Calculated properties

HSE06 hybrid DFT predicts that half-Heusler ZrRhSb has a theoretical direct band gap of 2.537 eV.
rVV10 predicts that α-Bi2SeO5 [Aem2] (-0.8% uniaxial strain along [001]) has a theoretical direct band gap of 2.720 eV.
DFT (PBEsol) predicts that Hf2N2S [#164] (at p = 2 GPa) has a theoretical direct band gap of 1.919 eV.
HSEsol gives InGa6As5Sb2 [#44] a theoretical direct band gap of 0.428 eV.
DD-r2SCANH gives Rb2KTlI4 [P2/m] (+2.4% uniaxial strain along [100]) a theoretical direct band gap of 5.626 eV.
HSE06 hybrid DFT gives PbSn2S2Se [#36] a theoretical direct band gap of 1.164 eV.
HSE06 hybrid DFT predicts that Rb2TiCl6 (rubidium hexachlorotitanate) [#164] (at the lattice parameters of Cs2TiCl6) has a theoretical direct band gap of 3.501 eV.
r2SCAN+D3(BJ) gives MgCdZn2TeSe3 [#8] (shear strain of +2.25% between the [010] and [001] directions) a theoretical direct band gap of 1.718 eV.
revPBE0 predicts that pyrochlore Lu2Zr2O7 has a theoretical direct band gap of 4.876 eV.
HSE06 hybrid DFT predicts that CdAlSbSe [#160] (-3% equibiaxial strain in (0001)) has a theoretical direct band gap of 1.115 eV, a strain energy per atom of 17.85 meV atom⁻¹ and a half-trace of the in-plane stress tensor (compression negative) of -3.392 GPa.
DD-RSH-CAM gives thortveitite (scandium disilicate) (+3% equibiaxial strain in (100)) a theoretical direct band gap of 8.682 eV.
HSE12 predicts that chalcopyrite CuBSe2 (+0.5% equibiaxial strain in (001)) has a theoretical direct band gap of 2.684 eV.